Sb2Po in P-3m1 was studied in HSE06 with spin-orbit coupling, where its HSE06 band gap reduction due to spin-orbit coupling equals 0.00 eV and its E_g (HSE06, no SOC) equals 0.00 eV.

IrSc2SrO6 in P2_1 was studied in r2SCAN meta-GGA, where its volume equals 11.8 Å³ per atom.

ZrCa3Se4 in P3m1 was studied in r²SCAN+rVV10, where its incompressibility equals 67 GPa.

Within r²SCAN+rVV10, BiFeO3 in P63cm is found to have a ΔE_f of -1.44 eV atom⁻¹.